Calculated properties

Compound, Space group, Case, Functional, Result
hexagonal TaN (tantalum mononitride), No. 187, "isolated 1.3 nm thick (0001) slab, 9 atomic layers, both faces Ta-terminated, with 6.7 F atoms/nm² adsorbed in an ordered layer on the top face", r2SCAN meta-GGA, vertical distance of fluorine above the slab's uppermost atom 1.36 angstrom; d_min(F_ads–Ta) 2.19 angstrom
hexagonal MoP (molybdenum phosphide), No. 187, "isolated 0.65 nm thick (11-20) slab, 4 atomic layers, with 5.6 F atoms/nm² adsorbed in an ordered layer on the top face", r2SCAN meta-GGA, vertical distance of fluorine above the slab's uppermost atom 1.54 angstrom; d_min(F_ads–Mo) 1.88 angstrom